Computed values

layered LiMoO2 in R-3m by r²SCAN → density of states within about 0.4 eV of the Fermi level 0.250 states/eV per atom
trigonal In<sub>3</sub>AlN<sub>3</sub>As in No. 156, As<sub>In</sub><sup>0</sup> (site 2 of 3), 32-atom cell by r2SCAN+SOC → density of states within about 0.4 eV of the Fermi level 0.077 states/eV per atom
cubic ScCo<sub>4</sub>Al in No. 216 by r²SCAN → density of states within about 0.4 eV of the Fermi level 0.914 states/eV per atom, spin polarisation near the Fermi level -47.10 %, largest spin moment on one atom 1.704 μB
Ru3IrCo3 in P3m1 by optB86b-vdW → density of states within about 0.4 eV of the Fermi level 1.121 states/eV per atom, spin polarisation near the Fermi level -11.85 %, largest spin moment on one atom 1.680 μB
orthorhombic Zr<sub>2</sub>SeS in No. 74 by SOGGA → density of states within about 0.4 eV of the Fermi level 0.602 states/eV per atom
tetragonal Ca<sub>2</sub>Pt<sub>4</sub>GaSi<sub>3</sub> in No. 115, V<sub>Si</sub><sup>0</sup> (4-fold site), 40-atom cell by HSE → density of states within about 0.4 eV of the Fermi level 0.409 states/eV per atom
beta-diplatinum silicide, Ni<sub>Pt</sub> (11-fold site), 16.7% Ni by WC → density of states within about 0.4 eV of the Fermi level 0.299 states/eV per atom
tetragonal ScPd<sub>4</sub>As<sub>2</sub> in No. 136 by LDA → density of states within about 0.4 eV of the Fermi level 0.587 states/eV per atom
Mg6LaSc in P4/mmm, neutral Sc-on-Mg antisite (next to 2 La, 10 Mg and 2 Sc), 32-atom cell by r²SCAN → density of states within about 0.4 eV of the Fermi level 0.590 states/eV per atom
hexagonal Mg<sub>6</sub>CuGa<sub>2</sub> in No. 189, V<sub>Ga</sub><sup>0</sup>, 27-atom cell by TPSS → density of states within about 0.4 eV of the Fermi level 0.362 states/eV per atom
tetragonal In<sub>8</sub>Ga in No. 139 by r²SCAN (remark: doubtful) → density of states within about 0.4 eV of the Fermi level 0.378 states/eV per atom
monoclinic Sn<sub>2</sub>GeSi<sub>4</sub>C<sub>3</sub> in No. 8 by r²SCAN → density of states within about 0.4 eV of the Fermi level 0.159 states/eV per atom
tetragonal Ti<sub>3</sub>WZn<sub>2</sub> in No. 123, Ga<sub>Zn</sub>, 1 in 8 by GGA-PBEsol → density of states within about 0.4 eV of the Fermi level 0.830 states/eV per atom
tetragonal TiPt<sub>6</sub>Ga in No. 123 by vdW-DF3-opt1 → density of states within about 0.4 eV of the Fermi level 0.488 states/eV per atom
tetragonal Sc<sub>2</sub>CoGa in No. 123, Al<sub>Co</sub>, 1 in 8 by HSE → density of states within about 0.4 eV of the Fermi level 0.343 states/eV per atom, spin polarisation near the Fermi level 17.44 %, net spin moment of the cell 7.219 μB, largest spin moment on one atom 1.825 μB
tetragonal TiNb<sub>2</sub>Mo<sub>5</sub> in No. 139, Ta<sub>Ti</sub>, 1 in 4 by BEEF-vdW → density of states within about 0.4 eV of the Fermi level 0.746 states/eV per atom